First-principles data

Formula	Case	Theory	Remark	Zn 2p3/2 chemical shift referenced to the substrate's own Zn 2p3/2 line [eV]
bare amorphous InGaZnO4	Zn atom (in C2H5Zn; bonded to C, and to 2 O of the surface) of reacted ZnEt2 (split into C2H5Zn (on O) and C2H5 (on In)), coverage 0.86 per nm²	HSE06 ΔSCF on r²SCAN+rVV10 geometries	its lab check passed, but had no case like this; one small patch, and a learned potential made the glass; other products may be lower	-0.04